According to DFT (r2SCAN), BaCaO₂ (P4/mmm) has an elastic constant C33 of 163.1 GPa, an elastic constant C44 of 47.12 GPa, a Poisson's ratio (Hill average) of 0.267, a longitudinal speed of sound in a polycrystal of 5.650 km/s, a transverse speed of sound in a polycrystal of 3.187 km/s and an elastic Debye temperature of 402.4 K.
At the DFT-PBEsol level, Rb₂MgH₄ (I4/mmm) (in the Cs₂MgH₄ lattice) shows an elastic constant C33 of 10.31 GPa, an elastic constant C44 of 10.36 GPa, a Poisson's ratio (Hill average) of 0.084, a longitudinal speed of sound in a polycrystal of 3.163 km/s, a transverse speed of sound in a polycrystal of 2.131 km/s and an elastic Debye temperature of 260.9 K.
According to DFT (r2SCAN), Ca₂Ir₄ZnSi₃ (P4̄m2) has an elastic constant C33 of 232.6 GPa, an elastic constant C44 of 50.66 GPa, a Poisson's ratio (Hill average) of 0.339, a longitudinal speed of sound in a polycrystal of 4.947 km/s, a transverse speed of sound in a polycrystal of 2.442 km/s and an elastic Debye temperature of 318.2 K.
According to DFT-PBEsol, HfTiZr₄Sn₄ (P4/m) has an elastic constant C33 of 163.6 GPa, an elastic constant C44 of 90.89 GPa, a Poisson's ratio (Hill average) of 0.259, a longitudinal speed of sound in a polycrystal of 5.015 km/s, a transverse speed of sound in a polycrystal of 2.858 km/s and an elastic Debye temperature of 339.6 K.
According to DFT (r2SCAN), CaRuFeP₂ (I4̄m2) has an elastic constant C33 of 84.92 GPa, an elastic constant C44 of 75.27 GPa, a Poisson's ratio (Hill average) of 0.177, a longitudinal speed of sound in a polycrystal of 6.039 km/s, a transverse speed of sound in a polycrystal of 3.784 km/s and an elastic Debye temperature of 499.2 K.
At the DFT (r2SCAN) level, Mg₂Cd₃Se₅ (I4̄m2) shows an elastic constant C33 of 61.19 GPa, an elastic constant C44 of 23.56 GPa, a Poisson's ratio (Hill average) of 0.356, a longitudinal speed of sound in a polycrystal of 3.930 km/s, a transverse speed of sound in a polycrystal of 1.858 km/s and an elastic Debye temperature of 205.5 K.
According to DFT (r2SCAN), SrPdSn₃ (I4mm) has an elastic constant C33 of 91.37 GPa, an elastic constant C44 of 22.45 GPa, a Poisson's ratio (Hill average) of 0.369, a longitudinal speed of sound in a polycrystal of 3.571 km/s, a transverse speed of sound in a polycrystal of 1.627 km/s and an elastic Debye temperature of 183.5 K.
At the DFT-PBEsol level, Mg₂Y₃Sn (P3̄m1) shows an elastic constant C33 of 122.1 GPa, an elastic constant C44 of 25.38 GPa, a Poisson's ratio (Hill average) of 0.276, a longitudinal speed of sound in a polycrystal of 4.449 km/s, a transverse speed of sound in a polycrystal of 2.476 km/s and an elastic Debye temperature of 278.0 K.
At the DFT-PBEsol level, Co2WAl3 (P-4m2) shows an elastic constant C33 of 223.9 GPa, an elastic constant C44 of 26.04 GPa, a Poisson's ratio (Hill average) of 0.368, a longitudinal speed of sound in a polycrystal of 5.462 km/s, a transverse speed of sound in a polycrystal of 2.495 km/s and an elastic Debye temperature of 340.6 K.
According to DFT-PBEsol, LiAgMoO4 (I-4) has an elastic constant C33 of 62.05 GPa, an elastic constant C44 of 13.52 GPa, a Poisson's ratio (Hill average) of 0.384, a longitudinal speed of sound in a polycrystal of 3.517 km/s, a transverse speed of sound in a polycrystal of 1.527 km/s and an elastic Debye temperature of 206.5 K.
At the DFT (r2SCAN) level, Cs₂KHfOF₅ (I4mm) shows an elastic constant C33 of 70.26 GPa, an elastic constant C44 of 15.75 GPa, a Poisson's ratio (Hill average) of 0.285, a longitudinal speed of sound in a polycrystal of 3.549 km/s, a transverse speed of sound in a polycrystal of 1.946 km/s and an elastic Debye temperature of 238.9 K.
According to DFT-PBEsol, HfFeSi (P4/nmm) has an elastic constant C33 of 277.0 GPa, an elastic constant C44 of 81.83 GPa, a Poisson's ratio (Hill average) of 0.278, a longitudinal speed of sound in a polycrystal of 5.405 km/s, a transverse speed of sound in a polycrystal of 2.998 km/s and an elastic Debye temperature of 407.1 K.
According to hybrid DFT (HSE06), ZrNiGa (P6₃/mmc) has an elastic constant C33 of 157.4 GPa, an elastic constant C44 of 69.11 GPa, a Poisson's ratio (Hill average) of 0.334, a longitudinal speed of sound in a polycrystal of 5.285 km/s, a transverse speed of sound in a polycrystal of 2.640 km/s and an elastic Debye temperature of 350.7 K.
At the DFT (r2SCAN) level, NbTaAl (P6₃/mmc) shows an elastic constant C33 of 378.8 GPa, an elastic constant C44 of 55.46 GPa, a Poisson's ratio (Hill average) of 0.325, a longitudinal speed of sound in a polycrystal of 5.255 km/s, a transverse speed of sound in a polycrystal of 2.678 km/s and an elastic Debye temperature of 347.0 K.
According to DFT (r2SCAN), HfNi₄S₄ (I4̄2m) has an elastic constant C33 of 144.7 GPa, an elastic constant C44 of 28.72 GPa, a Poisson's ratio (Hill average) of 0.379, a longitudinal speed of sound in a polycrystal of 4.944 km/s, a transverse speed of sound in a polycrystal of 2.182 km/s and an elastic Debye temperature of 288.4 K.
According to DFT-PBEsol, LiAgGeN2 (P-4m2) has an elastic constant C33 of 155.0 GPa, an elastic constant C44 of 38.35 GPa, a Poisson's ratio (Hill average) of 0.285, a longitudinal speed of sound in a polycrystal of 5.614 km/s, a transverse speed of sound in a polycrystal of 3.080 km/s and an elastic Debye temperature of 448.4 K.